Calculated properties

With r2SCAN meta-GGA, we obtain for monoclinic Al8 Fe3 in C2/c a mean interband contribution to Im ε between 800 and 2500 nm of 22.4, a spectrally averaged (700–1350 nm) volume-normalised absorption of a small nanosphere in water of 3.5 μm² per μm³ and a spectrally averaged (400–700 nm) volume-normalised absorption of a small nanosphere in water of 8.5 μm² per μm³. Calculations on rhombohedral As3 Sb4 in R-3m with r²SCAN+rVV10 yield a formation energy of 0.01 eV per atom.